MoPt2-type CrNi₂ (space group Immm, orthorhombic) was studied in DFT-r2SCAN, where its electrons per atom (filled shells, Cr 3d) equals 5.1, its band centre from the Fermi level (filled shells, Cr 3d) equals -2.33 eV, its electrons per atom (filled shells, Ni 3d) equals 8.8 and its band centre from the Fermi level (filled shells, Ni 3d) equals -2.11 eV.

Zr2In3 (space group Fdd2) was studied in DFT-r2SCAN, where its mean interband ε2 from 800 to 2500 nm equals 28.

Mg₂Al₃CrS₈ (space group R-3m, rhombohedral) was studied in DFT-HSE06, where its calculated least direct gap equals 3.24 eV.

Within r2SCAN+rVV10, Cs₂LiCu₂Br₆ (space group C2/m, monoclinic) is found to have a nearest neighbours (Cu–Br) of 2.32 Å, a nearest neighbours (Li–Br) of 2.69 Å and a nearest neighbours (Cs–Br) of 3.69 Å.

Within DFT-r2SCAN, Co₅Cu (space group Amm2, orthorhombic) is found to have a volume of 10.8 Å³/atom.

Within DFT-r2SCAN, PbRu2O6 (space group P-31m) is found to have a volume of 13.5 Å³/atom.

Within DFT-r2SCAN, MnPd₅Pt₆ (space group Immm, orthorhombic) is found to have a shear modulus of 65.7 GPa, a Young's modulus of 179 GPa, a Poisson ratio of 0.36, a density of 16.2 g/cm³, a hydrostatic bulk modulus of 217 GPa and a universal anisotropy index of 0.70.

Within DFT-r2SCAN, HfV4S8 (space group P63/mmc) is found to have an electron mass (in the ab plane) of 2.5 m_e and an electron mass (along c) of 15 m_e.

Within r2SCAN+rVV10, C₁₅H₁₁N₃O₃ (space group Cc, monoclinic) is found to have a gap slope with pressure of -103 meV/GPa, a calculated gap slope with log volume of 1.31 eV, a calculated least direct gap slope with log volume of 1.29 eV and a hydrostatic bulk modulus of 12.8 GPa.

Ag₂MgCrF₇ weberite was studied in r2SCAN+U, where its gap slope with pressure equals -12.5 meV/GPa, its calculated gap slope with log volume equals 1.02 eV, its calculated least direct gap slope with log volume equals 0.89 eV, its log moment slope with log volume equals 0.04 and its hydrostatic bulk modulus equals 81.7 GPa.

Within DFT-r2SCAN, Ca₁₂Zn₆Ga (space group Im-3, cubic) is found to have a quadrupole coupling size (Zn) of 12.0 MHz, a highest NQR line (Zn) of 3.24 MHz and a field gradient Vzz (Ga) of 0.00 ×10²¹ V/m².

Within DFT-r2SCAN, AgAl (space group Pmmn, orthorhombic) is found to have a mean Bader charge (Ag) of -0.79 e and a mean Bader charge (Al) of 0.79 e.